Compound, Symmetry, System, Functional, Result
monoclinic Y2C2N4O, C2/c, "biaxial ε∥ = +1%, (001) plane", MACE-MPA-0 (machine-learned potential), strain-induced change in total energy 1.645 meV atom⁻¹; mean in-plane stress (negative in compression) 2.058 GPa
hcp Rh, P63/mmc, "ε_[0001] = +1%, uniaxial", MEAM (force field), strain-induced change in total energy 2.059 meV atom⁻¹; uniaxial stress (tension positive) 4.729 GPa
MoSSe, P63mc, "+2.4% biaxial strain in the (0001) plane, other dimensions held", rev-vdW-DF2, strain-induced change in total energy 16.17 meV atom⁻¹; mean in-plane stress (negative in compression) 5.290 GPa
ScGa2AlO6, Cm, -0.75% biaxial strain in the (100) plane, DFT (PBE), strain-induced change in total energy 0.906 meV atom⁻¹; mean in-plane stress (negative in compression) -1.618 GPa
SnSi3O8, C2, -1.5% biaxial strain in the (001) plane, DFT (PBEsol), strain-induced change in total energy 1.215 meV atom⁻¹; mean in-plane stress (negative in compression) -0.467 GPa
beta-V2N, P-31m, +1% uniaxial strain along [11-20], GFN1-xTB (tight binding), strain-induced change in total energy 0.701 meV atom⁻¹; uniaxial stress (tension positive) 1.708 GPa
monoclinic ZnSnO3, C2/m, "ε_[001] = +1.5%, uniaxial", PW91, strain-induced change in total energy 0.874 meV atom⁻¹; uniaxial stress (tension positive) 1.502 GPa
monoclinic Mg3Hg3Se5S, Cm, "biaxial ε∥ = +1.5%, (001) plane", DFT (PBE), strain-induced change in total energy 3.178 meV atom⁻¹; mean in-plane stress (negative in compression) 1.214 GPa
PbPS3, -, "2D sheet, in-plane strain: +1%, biaxial", CHGNet 0.3.0 (machine-learned potential), strain-induced change in total energy 0.448 meV atom⁻¹; avg. in-plane σ2D (tension > 0) 0.172 N/m
rhombohedral Zn3InAlO6, R3m, "ε_[1-100] = -1.2%, uniaxial", DFT (PBEsol), strain-induced change in total energy 0.832 meV atom⁻¹; uniaxial stress (tension positive) -1.767 GPa
trigonal PbGeP2, P3m1, "biaxial ε∥ = -1.2%, (0001) plane", PBE+D3(BJ), strain-induced change in total energy 2.820 meV atom⁻¹; mean in-plane stress (negative in compression) -1.405 GPa
tetragonal ScInAlN3, I4mm, "biaxial ε∥ = +0.5%, (001) plane", DFT (PBEsol), strain-induced change in total energy 0.558 meV atom⁻¹; mean in-plane stress (negative in compression) 1.697 GPa